Formula  Symmetry  Method  Formation energy [eV per atom]
YScGa6  P4/mmm  WC  -0.57
ZnNiFe2N  P4/mmm, tetragonal  GGA-PBEsol  -0.22